Simulation summary

MgSc2TaN4 (P2/m), neutral Sc vacancy (site 2 of 2), 32-atom cell / r²SCAN / density of states within about 0.4 eV of the Fermi level: 0.053 states/eV per atom
CuAu5Sn4 (I4) / BLYP / density of states within about 0.2 eV of the Fermi level: 0.416 states/eV per atom
Cd4S2SeTe (Cm) / PBEsol / mean electron effective mass: 0.07 electron masses
CrRh2Se4 (P-1) / r²SCAN / density of states within about 0.4 eV of the Fermi level: 0.343 states/eV per atom / largest spin moment on one atom: 3.341 μB
Ni3Pt (Cmmm) / r²SCAN / density of states within about 0.4 eV of the Fermi level: 1.128 states/eV per atom / spin polarisation near the Fermi level: -73.39 % / largest spin moment on one atom: 0.875 μB
O3VZn (Pnma), (001) facet, t_film = 5.0 Å / r²SCAN / net magnetic moment: 0.20 μB per atom
Sr2ZnGeN (P21/m) / r2SCAN+D3(BJ)-ATM / formation energy: -0.67 eV per atom
Ba4Mo2O7S (C2/m) / SOGGA (remark: doubtful: it includes the strain energy of another functional's geometry) / energy of mixing from Ba2MoO4 and Ba2MoS4 in the I4/mmm structure: 121.3 meV/atom